According to PBEsol ΔSCF on HSE06 geometries, a Si atom (bonded to 3 N at 1.67 to 1.74 Å and 1 O at 1.87 Å; 1.9 Å from the defect's centre; 2.1 Å into the amorphous Si2N2O from the interface) at an N vacancy (charge +1; 2.7 Å into the amorphous Si2N2O from the interface) in a stack of Si2N2O on (001) silicon (remark: atoms' shifts narrowly missed their lab check; one small model of the interface; atoms move off their sites; the frozen core made Si's shifts 12% too large in test molecules) has a ΔE_B(Si 2p) relative to the same atom in the defect-free system of 1.14 eV, a Si 2p chemical shift due to initial-state effects, relative to the same atom in the defect-free system of 1.27 eV and a Si 2p ΔBE, final-state part (with defect minus without, same atom) of -0.13 eV.
According to PBEsol ΔSCF on HSE06 geometries, a Si atom (bonded to 1 O at 1.65 Å and 3 Si at 2.37 to 2.49 Å; 1.3 Å from the defect's centre; 0.4 Å into the Si from the Si/SiO2 interface at the channel's upper face) at an O vacancy (charge 0; 0.1 Å into the amorphous SiO2 from the Si/SiO2 interface at the channel's upper face) in a stack of Hf0.5Zr0.5O2/SiO2 on Si(001) (remark: atoms' shifts narrowly missed their lab check; one small model of the interface; the frozen core made Si's shifts 12% too large in test molecules) has a ΔE_B(Si 2p) referenced to the mean E_B inside the Si without the defect of 1.07 eV, an initial-state Si 2p CLS vs. the mean line of the defect-free Si interior of 0.79 eV and a final-state contribution to the Si 2p core-level shift relative to the mean line inside defect-free Si of 0.28 eV.
According to r2SCAN ΔSCF on HSE06 geometries, a Si atom (bonded to 2 O at 1.64 Å, 1 N at 1.68 Å and 1 Si at 2.29 Å; bonded to the added N; 0.6 Å into the Si from the interface) at a regular Si-Si bond with added NH (charge 0; 1.2 Å into the Si from the interface) in a stack of model 3 of the SiO2/Si(001) interface (remark: atoms' shifts narrowly missed their lab check; one small model of the interface; the frozen core made Si's shifts 12% too large in test molecules) has a ΔE_B(Si 2p) relative to the same atom in the defect-free system of 0.35 eV.
At the r2SCAN ΔSCF on HSE06 geometries level, a Si atom (bonded to 4 O at 1.59 to 1.68 Å; 2.8 Å from the defect's centre; 3.6 Å into the amorphous SiO2 from the interface) at an O vacancy (charge +2; 2.9 Å into the amorphous SiO2 from the interface) in a stack of amorphous InGaZnO4 capped with amorphous SiO2 (model no. 2) (remark: atoms' shifts narrowly missed their lab check; one small model of the interface; includes a wider rearrangement of the stack; atoms move off their sites; the frozen core made Si's shifts 12% too large in test molecules) shows a Si 2p BE shift (reference: mean peak position inside the amorphous SiO2, defect absent) of 0.99 eV.